{"compound": "amorphous In-Zn oxide (In:Zn = 1:5)", "system": "O atom (bonded to 1 In and 3 Zn; 3.10 Å from the defect) at an O vacancy holding two H (charge 0; as two H on metals; the missing O was bonded to 2 In and 2 Zn; nearest metals Zn at 2.1 Å, Zn at 2.1 Å, In at 2.2 Å, In at 2.8 Å and Zn at 3.2 Å)", "method": "DFT-r2SCAN", "remark": "not checked against measurements; a learned potential made the glass; with the core hole its sign may differ", "initial-state O 1s core-level binding energy shift relative to the O average in the defect-free film [eV]": 0.55, "initial-state chemical shift of the O 1s XPS binding energy from the same atom's defect-free value [eV]": 0.23}
{"compound": "O vacancy near the interface in Hf0.5Zr0.5O2/SiO2/Si(001)", "system": "4.6 Å into the amorphous Hf0.5Zr0.5O2 from interface 2, the first interface of SiO2 with Hf0.5Zr0.5O2, at a site bonded to 2 Hf + 1 Zr", "method": "TASK", "remark": "one site in one model; a metastable level in HSE06; the glass itself may hold the carrier; not converged with the cell's size; a lower structure may be missing; the same calculation in HSE06 missed its lab check", "(+2/+1) charge transition level above the Si VBM [eV]": 0.98}
{"compound": "Ga-site-doped GaSb (F-43m) with 5.5×10²⁰ Zn atoms per cm³ (3.12% of that sublattice)", "system": "periodic dopant array, charge state q = 0, cell fixed to the undoped r2SCAN+rVV10 lattice, no SOC", "method": "TASK on r2SCAN geometries", "remark": "not checked against measurements", "distance of the Fermi level below the top of the valence band when as many holes are added to the undoped host's rigid bands [eV]": 0.272, "density of states at E_F with the host bands unperturbed and E_F shifted to give the same hole concentration [per eV per cm³]": 3.2e+21}
{"compound": "bare α-Al2O3(0001)", "system": "reaction SiH2(NEt2)2 → SiH2(NEt2)* + NEt2* (dissociative adsorption), 1.37 nm² cell", "method": "HSE06-D3(BJ)//r2SCAN+rVV10", "remark": "not checked against measurements", "ΔE_ads of the pre-reaction complex (negative when bound) [eV]": -3.59, "final-state energy referenced to the separated reactants [eV]": -2.15, "reaction energy referenced to the separated reactants, for the most favourable site found [eV]": -2.34}
{"compound": "amorphous In-Zn-O with In:Zn = 2:1", "system": "In atom (bonded to 5 O and 1 H; to 5 O without the defect; 2.04 Å from the defect) at an O vacancy holding one H (charge +1; as H on metal; the missing O was bonded to 3 In and 1 Zn; nearest metals Zn at 2.0 Å, In at 2.1 Å, In at 2.2 Å, In at 2.8 Å and In at 3.5 Å)", "method": "DFT-r2SCAN", "remark": "such values missed their lab check, which had only other elements; a learned potential made the glass", "¹¹⁵In quadrupole coupling C_Q (eQV_zz/h) [MHz]": 156, "EFG asymmetry parameter η": 0.78}
{"compound": "substitutional As on the Ga site near the As-terminated In0.5Ga0.5As(001) surface covered with Al2O3", "system": "5.4 Å into the In0.5Ga0.5As from interface 2, the lower As-terminated (001) face of In0.5Ga0.5As against Al2O3, at a site bonded to 4 As, Fermi level at the VBM of In0.5Ga0.5As, against grey As and α-Ga", "method": "HISS", "remark": "one site in one model; not converged with the cell's size; a hybrid's energy for a metal is a doubtful reference; not checked against measurements", "formation energy, charge state -2 [eV]": 4.30}
{"compound": "reaction Ru(tmm)(CO)3(g) + 13/3 O2(g) → Ru(s) + 4 CO2(g) + 3 CO(g) + 7/3 H2(g) + 2/3 H2O(g)", "system": "tmm: trimethylenemethane", "method": "CCSD(T) with measured sublimation enthalpies", "ΔH_298K for the reaction [eV]": -17.23}
{"compound": "gas-phase dissociative electron attachment e⁻ + MnCp(CO)2(OH2) → Mn(CO)2(OH2)⁻ (as loosely held pieces) + Cp", "method": "r2SCAN-D4//ωB97X-D3(BJ)", "remark": "not checked against measurements; the double hybrid and the other functionals disagree; a ground state's spin is unsure", "minimum energy thermochemically required for the reaction at 0 K [eV]": 3.20}
{"compound": "H2O adsorbed on Ir(211) precovered with 1.6 hfac per nm²", "system": "1.82 nm² cell, hfac: hexafluoroacetylacetonate", "method": "rev-vdW-DF2", "smallest bond length between O of the adsorbate and Ir of the surface [Å]": 2.16, "maximum O-H bond length within the adsorbate [Å]": 1.03}
{"compound": "amorphous Ga-Zn oxide (Ga:Zn = 1:1)", "system": "O atom (neighbours Ga at 1.87 Å (which has 4 O), Zn at 1.97 Å (4 O), Zn at 2.05 Å (4 O), Zn at 2.07 Å (4 O)), defect-free, quenched sample 7, 1 eV broadening, energy scale calibrated to ZnO's measured peak", "method": "r2SCAN with a full core hole", "remark": "such values missed their lab check; a learned potential made the glass", "O K-edge absorption threshold (taken at a cross-section of 0.25 Mb) [eV]": 532.83, "O K-edge absorption centroid position in the 528–548 eV window [eV]": 538.47, "E_peak of the O K-edge absorption (single peak) [eV]": 536.7}
{"compound": "amorphous In-Zn-O with In:Zn = 1:3", "system": "O atom (bonded to 2 In and 2 Zn; 3.28 Å from the defect) at an O vacancy with one H 2.5 Å away (charge -1; as H on metal; the missing O was bonded to 1 In and 3 Zn; the metals nearest to the vacant site are Zn at 1.5 Å, Zn at 1.7 Å, In at 2.1 Å, Zn at 2.1 Å and Zn at 3.1 Å)", "method": "DFT-r2SCAN", "remark": "not checked against measurements; a learned potential made the glass; it may ionize in a larger cell; metals trap two of the electrons, and in HSE06 such forms are almost never as stable as charge +1; without the cell's charged background, about 0.2 eV higher per unit of positive charge; with the core hole its sign may differ", "initial-state O 1s core-level binding energy shift relative to the O average in the defect-free film [eV]": -0.11, "initial-state chemical shift of the O 1s XPS binding energy from the same atom's defect-free value [eV]": -0.05}
{"compound": "single Hf adatom, θ-TaN(0001) with full NH coverage in place of the next N", "method": "rev-vdW-DF2", "remark": "it has partly or wholly broken a bond of the surface; an idealized termination", "shortest distance to an H atom at the most stable adsorption site [Å]": 1.92, "height above the topmost atom of the clean surface at the most stable adsorption site [Å]": 0.24, "Bader charge in the ground-state adsorption site [e]": 2.09, "abs(μ_spin) on the adatom (Hirshfeld, lowest site) [μ_B]": 0.00}
{"compound": "a-In2O3", "system": "In atom (bonded to 6 O at 2.08 to 2.33 Å), sample 6, generated by quenching, no defect introduced", "method": "LAK on r2SCAN geometries", "remark": "such values missed their lab check, which had only other elements; a learned potential made the glass", "¹¹⁵In quadrupole coupling C_Q (eQV_zz/h) [MHz]": -197}
{"compound": "pristine molybdenum (110) surface", "system": "one impact of a neutral 25 eV Kr atom, normal incidence, impact parameters 0.87 Å to top-layer Mo and 0.84 Å to Mo at depth 2.1 Å, slab at 0 K, depth measured from the topmost host atom, positive inward", "method": "r2SCAN molecular dynamics", "remark": "one trajectory, not a mean", "instantaneous separation r between the projectile and its nearest neighbour at 51.2 fs [Å]": 2.07, "instantaneous separation r between the projectile and its nearest neighbour at 77 fs [Å]": 2.20, "instantaneous separation r between the projectile and its nearest neighbour at 104.4 fs [Å]": 2.78, "instantaneous separation r between the projectile and its nearest neighbour at 130.3 fs [Å]": 3.23, "instantaneous separation r between the projectile and its nearest neighbour at 179.2 fs [Å]": 4.04, "instantaneous separation r between the projectile and its nearest neighbour at 203.5 fs [Å]": 4.55}
{"compound": "α-cristobalite SiO2(101) with 4.9 single silanols per nm²", "system": "band of the antisymmetric Ru-C stretch of CH bonded to two C and Ru (one mode per cell) at the reacting site before the step O-Ru(EtCp)* + N2H4 → O-Ru(NHNH2)* + EtCpH (earlier: Ru(EtCp)(dmpd) binds at O-H and loses dmpd as Hdmpd; dmpd = 2,4-dimethylpentadienyl), 1.6 nm² cell", "method": "r2SCAN+rVV10", "remark": "less sure, as it couples to atoms that were held", "assigned motion's contribution to the vibrational band [%]": 42}
{"compound": "water molecule taken up intact or as two OH groups by a loosely packed amorphous InGaZnO4 network of density 5.53 g/cm³", "system": "at a site beside a void where it rests at charge 0 as two hydroxyls, with O bonded to Zn at 1.96 Å, Zn at 2.00 Å, Zn at 2.02 Å, and O bonded to Zn at 2.00 Å, In at 2.11 Å, Fermi level at the conduction band minimum, against water vapour", "method": "DFT-r2SCAN", "remark": "a learned potential made the glass; not checked against measurements, and a related check on crystals missed; without dispersion; one site in one model; includes a lasting rearrangement of the glass", "formation energy of the defect in the 0 charge state [eV]": -1.90}